Calculated properties

[r2SCAN+rVV10] TiCl₄ on OH/H-terminated AlN(101̄0), one OH per top Al and one H per top N, molecular adsorption, coverage 1.08 nm⁻² (remark: not checked against measurements; the surface is metastable, as it has a lower form): adsorption energy (negative if bound) = -1.71 eV
[RPBE-D3//r2SCAN+rVV10] bis(hexafluoroacetylacetonato)copper adsorbed on α-cristobalite SiO2(101) with 4.9 single silanols per nm², molecular adsorption, coverage 0.61 nm⁻² (remark: the same calculation in r2SCAN+rVV10 missed its lab check): adsorption energy (negative if bound) = -0.87 eV
[r2SCAN+rVV10] SiMe3Cl adsorbed on bare monoclinic ZrO2(-111), molecular adsorption, coverage 0.75 nm⁻² (remark: not checked against measurements; at best metastable, as a reacted form is lower in r2SCAN+rVV10): adsorption energy (negative if bound) = -0.84 eV
[RPBE-D3//r2SCAN+rVV10] CoCp(CO)2 adsorbed on hydroxylated α-Al2O3(0001), with 15.3 bridging OH per nm², molecular adsorption, coverage 0.73 nm⁻² (remark: not checked against measurements): adsorption energy (negative if bound) = -0.85 eV
[optB88-vdW//rev-vdW-DF2] Si2H6 adsorbed on Mo(110) precovered with 5.3 Br per nm², 1.12 nm² cell (remark: the same calculation in rev-vdW-DF2 missed its lab check on clean surfaces; an adsorbed state may be short-lived; only a state on top of the layer, and a chemisorbed one may have been missed; it may split as it lands): adsorption energy E_ads (negative = bound) = -0.40 eV
[r2SCAN+rVV10] Si(OEt)4 adsorbed on hydroxylated bixbyite Y2O3(111), with 3.1 bridging OH per nm², molecular adsorption, coverage 0.52 nm⁻² (remark: not checked against measurements): adsorption energy (negative if bound) = -2.62 eV
[RPBE-D3//r2SCAN+rVV10] atomic F adsorbed on fluorinated MgO(111), with 13.1 bridging F per nm², at an adsorbate coverage of 1.09 per square nanometre (remark: not checked against measurements; the gap nearly closes, so it's sensitive to the cell and method; a bond of the surface opens): adsorption energy (negative if bound) = -1.35 eV, adsorption energy using one-half the total energy of free F₂ as the zero = -0.37 eV
[r2SCAN+rVV10] PH3 adsorbed on bare W(110), coverage 0.88 per nm², intact (remark: this method missed its lab check; at best metastable, as a reacted form is lower in r2SCAN+rVV10): adsorption energy (negative if bound) = -1.57 eV
[r2SCAN+rVV10//rev-vdW-DF2] SiH₃OCH(CH₂N(CH₃)₂)(CH₃) on Ni/Si-terminated NiSi(111) (remark: the same calculation in rev-vdW-DF2 missed its lab check; some starts fell apart, so it may be short-lived): adsorption energy E_ads (negative = bound) = -1.30 eV, formation energy against CH₄(g), NH₃(g), H₂O(g), SiH₄(g) and H₂(g) = 3.07 eV
[vdW-DF2] CF₂ adsorbed on Ir(111)-(2×2)-O with 0.25 ML O in fcc hollows, molecular adsorption, coverage 0.98 nm⁻² (remark: not checked against measurements; at best metastable, as a reacted form is lower in r2SCAN+rVV10): adsorption energy (negative if bound) = -2.22 eV
[r2SCAN+rVV10] CoCp(CO)2 adsorbed on bare CoSi2(111), ending in a Si-Co-Si trilayer, coverage 0.91 per nm², intact (remark: not checked against measurements; partly dissociated, with a bond stretched by over 18%): adsorption energy (negative if bound) = -1.85 eV
[rev-vdW-DF2//r2SCAN+rVV10] SiMe2(NMe2)2 adsorbed on fluorinated β-Ga2O3(010), with 2.9 terminal F and 8.7 bridging F per nm², molecular adsorption, coverage 0.73 nm⁻² (remark: not checked against measurements; the surface is metastable, as it has a lower form): adsorption energy (negative if bound) = -2.06 eV
[RPBE] N atom adsorbed on the clean Cu(100) surface, at an adsorbate coverage of 0.99 per square nanometre (remark: the same calculation in r2SCAN+rVV10 missed its lab check): adsorption energy (negative if bound) = -4.20 eV, adsorption energy using one-half the total energy of free N₂ as the zero = 0.86 eV
[r2SCAN+rVV10//rev-vdW-DF2] AlCpCl2 adsorbed on Al-terminated Al3Ta(110) (remark: the same calculation in rev-vdW-DF2 missed its lab check): adsorption energy E_ads (negative = bound) = -2.46 eV, formation energy taking Al(s), CH₄(g), HCl(g) and H₂(g) as the reference states = 1.76 eV
[HSE06-D3//r2SCAN+rVV10] SnCl4 adsorbed on hydroxylated monoclinic HfO2(-111), with 2.3 terminal OH and 2.3 bridging OH per nm², coverage 0.76 per nm², intact (remark: not checked against measurements; a bond of the surface opens): adsorption energy (negative if bound) = -2.28 eV
[HSE06-D3//r2SCAN+rVV10] BuOH adsorbed on bare α-MoO3(010), coverage 0.77 per nm², intact: adsorption energy (negative if bound) = -0.44 eV
[vdW-DF2] CH₂F₂ adsorbed on the bare (111) facet of Rh, molecular adsorption, coverage 1.01 nm⁻² (remark: the same calculation in r2SCAN+rVV10 missed its lab check): adsorption energy (negative if bound) = -0.23 eV
[RPBE-D3//r2SCAN+rVV10] SiH2I2 adsorbed on 4H-SiC(0001), with one OH on each top Si atom, coverage 1.02 per nm², intact (remark: not checked against measurements; an idealized termination): adsorption energy (negative if bound) = -0.39 eV
[RPBE//rev-vdW-DF2] NiCp(NO) adsorbed on Ni-terminated δ-Ni2Si(100) (axes b < a < c) (remark: the same calculation in rev-vdW-DF2 missed its lab check): adsorption energy E_ads (negative = bound) = -1.34 eV, ΔE_form, energy zero set by solid Ni and CH₄, NH₃, H₂O and H₂ gases = 8.26 eV
[rev-vdW-DF2] HfCl₄ adsorbate on a clean TiN(100) substrate, molecular adsorption, coverage 0.86 nm⁻² (remark: the same calculation in r2SCAN+rVV10 missed its lab check): adsorption energy (negative if bound) = -3.20 eV
[rev-vdW-DF2//r2SCAN+rVV10] NH3 adsorbed on Si(100)-(2×1), with one Cl on each dimer atom, coverage 0.85 per nm², intact (remark: not checked against measurements): adsorption energy (negative if bound) = -0.21 eV
[HSE06-D3//r2SCAN+rVV10] Si₀.₅Ge₀.₅(100) with OH on each dimer's Si and H on its Ge, on alternate sides of the row, with adsorbed B₂H₆, molecular adsorption, coverage 0.82 nm⁻² (remark: not checked against measurements; one random arrangement of the alloy): adsorption energy (negative if bound) = -0.32 eV
[RPBE//rev-vdW-DF2] cyclo[C(CH₂)CHCHCHCH]* on Pt(111) (remark: the same calculation in rev-vdW-DF2 missed its lab check): adsorption energy E_ads (negative = bound) = -1.54 eV, energy of formation from CH₄(g) and H₂(g) = 6.90 eV
[HSE06-D3//r2SCAN+rVV10] ZnEt2 adsorbed on a free monolayer of WSe2, molecular adsorption, coverage 0.66 nm⁻² (remark: not checked against measurements): adsorption energy (negative if bound) = -0.79 eV
[optB88-vdW//rev-vdW-DF2] adsorbed CH₃CHCH₂ on the Al-terminated γ-TiAl(110) surface (remark: the same calculation in rev-vdW-DF2 missed its lab check): adsorption energy E_ads (negative = bound) = -0.45 eV, energy of formation from CH₄(g) and H₂(g) = 2.35 eV
[RPA@PBEsol//r2SCAN+rVV10] aniline adsorbed on bare Ge(100), with buckled dimers (p(2×2)), molecular adsorption, coverage 0.78 nm⁻² (remark: this method missed its lab check): adsorption energy (negative if bound) = -1.20 eV
[rev-vdW-DF2] SiCl₃F* on Si-terminated IrSi(011) (setting with b < a < c) (remark: this method missed its lab check): adsorption energy E_ads (negative = bound) = -0.42 eV, E_f (vs. HF(g), SiH₄(g), HCl(g), H₂(g)) = -4.06 eV
[r2SCAN+rVV10] MeSO3H adsorbed on bare Ru(0001), molecular adsorption, coverage 0.99 nm⁻² (remark: this method missed its lab check; at best metastable, as a reacted form is lower in r2SCAN+rVV10): adsorption energy (negative if bound) = -1.14 eV
[r2SCAN+rVV10] 1,2,4-triazole adsorbed on β-Si3N4(0001) with 6.0 F and 6.0 NH per nm², coverage 0.67 per nm², intact (remark: not checked against measurements): adsorption energy (negative if bound) = -0.57 eV
[optB88-vdW//rev-vdW-DF2] SiCl2 adsorbed on Si-terminated TaSi2(10-12) (remark: the same calculation in rev-vdW-DF2 missed its lab check): adsorption energy E_ads (negative = bound) = -1.97 eV, E_form (ref. HCl(g), SiH₄(g), H₂(g)) = -2.23 eV
[rev-vdW-DF2] NMe3 adsorbed on bare θ-TaN(0001), ending in Ta, molecular adsorption, coverage 1.12 nm⁻² (remark: the same calculation in r2SCAN+rVV10 missed its lab check; the surface is metastable, as it has a lower form): adsorption energy (negative if bound) = -1.16 eV
[r2SCAN+rVV10] adsorption of NH₃ on bare hexagonal La₂O₃(0001), molecular adsorption, coverage 0.83 nm⁻²: adsorption energy (negative if bound) = -0.68 eV